According to HSEsol, NaAgCl3 in Cc, no. 9 has a largest atomic moment of 0.32 μB and a magnetisation of 0.00 T.

According to r²SCAN+U, AcFeMoO6 in P4/nmm, no. 129 has a largest atomic moment of 3.97 μB, a magnetisation of 0.00 T and a lead of parallel spins over the best other order of -7 meV per magnetic atom.

At the r²SCAN+rVV10 level, EuI2 (europium(II) iodide) in Pnma, no. 62 shows a largest atomic moment of 6.94 μB, a magnetisation of 0.67 T and a lead of parallel spins over the best other order of 1 meV per magnetic atom.

According to r2SCAN, SnVO(PO4) in P-1, no. 2 has a largest atomic moment of 1.53 μB, a magnetisation of 0.23 T and a lead of parallel spins over the best other order of 1 meV per magnetic atom.